Computed values

When monoclinic C8H18N2NiP2S2 (P21/c) is calculated with r²SCAN+rVV10, the bulk over shear modulus is 1.84, the longitudinal sound speed is 3.37 km/s, the transverse sound speed is 1.89 km/s, the mean sound speed is 2.11 km/s, the Debye temperature is 287 K and the minimum lattice thermal conductivity is 0.83 W/(m K).